Simulation summary

formula & system & functional & remark & result \\
\hline
substrate-free Hf0.5Zr0.5O2 film with a thickness of 8 cation layers, cut parallel to the (011) plane of the polar Pca21 crystal & polar axis c, Hf and Zr in alternate planes, with 1 × (O replaced by NH) on each face per 37 Å² cell, faces named by its polarization as cut & HSE06 on r2SCAN+rVV10 geometries & not checked against measurements; the film left that phase as it relaxed, and what it became depends on the search & surface excess energy per unit area, averaged over the top and bottom surfaces and referenced to the crystal and free NH3 and H2O at 0 K 1.731 J/m2; energy above the monoclinic bulk (space group P21/c), with NH3 and H2O referenced to the free molecules at 0 K 572.7 meV per cation \\
dissociation of SiH3SiH into Si(SiH3) and H in the gas phase & - & ωB97M-V//ωB97X-D3(BJ) & not checked against measurements & bond strength (BDE, 0 K) 3.24 eV \\
Ge(100)-(2×1), with one OH and one H on each dimer, and every OH on the same side of the row & band of the Hf-N stretch of N bonded to two C and Hf (mixed with the rock of CH3 bonded to N; 2 modes per cell) at the reacting site after the step O-H* + Hf(NMe2)4 → O-Hf(NMe2)3* + HNMe2, 1.3 nm² cell & rev-vdW-DF2 & the product may have lower forms & harmonic band position averaged over modes with intensities as weights 506 1/cm \\
vacant O site near the boundary between non-crystalline Al2O3 and non-crystalline In3GaZn2O8 & 3.2 Å into the amorphous Al2O3 from interface 2, at a site bonded to 3 Al, Fermi level at the VBM of amorphous In3GaZn2O8, against O2 molecules & HSE06 & one site in one model; a nearby site is lower; a lower state of another sort isn't counted; not converged with the cell's size; a lower structure may be missing; not checked against measurements & formation energy (q = +2) -0.57 eV \\